Computed values

formula  case  functional  remark  log10 of the desorption rate constant in s⁻¹ (200 °C)  log10 of the desorption rate constant in s⁻¹ (300 °C)  log10 of the desorption rate constant in s⁻¹ (400 °C)
HfCp2Cl2 adsorbed on Hf/N-terminated HfN(100)  -  detailed balance with unit sticking on r2SCAN+rVV10//rev-vdW-DF2  the same calculation in rev-vdW-DF2 missed its lab check on binding energies  -6.3  -2.2  0.6
Ir(MeCp)(cod) adsorbed on Ir(100)  cod: 1,5-cyclooctadiene  detailed balance with unit sticking on optB88-vdW//rev-vdW-DF2  the same calculation in rev-vdW-DF2 missed its lab check on binding energies  0.0  3.1  5.2
Al(dmap)I2 adsorbed on Al/Cu-terminated η2-CuAl(001) (axes b < c < a)  dmap: 1-dimethylamino-2-propoxide  detailed balance with unit sticking on optB88-vdW//rev-vdW-DF2  the same calculation in rev-vdW-DF2 missed its lab check on binding energies; some starts fell apart, so it may be short-lived  -7.5  -2.9  0.3
Si2Cl6 adsorbed on Mo/Si-terminated tetragonal MoSi2(110)  -  detailed balance with unit sticking on optB88-vdW//rev-vdW-DF2  the same calculation in rev-vdW-DF2 missed its lab check on binding energies  -4.3  -0.6  2.0